Computed values

* FrTl4Br5 in Immm: r2SCAN+rVV10 n-type DOS effective mass 0.75 m_e, effective density of states in the conduction band at 300 K 1.6e+19 per cm³, energy separation to the next conduction band 0.15 eV, hole eff. mass 0.86 m_e, hole DOS effective mass 1.4 m_e, effective DOS Nv (T = 300 K) 3.9e+19 per cm³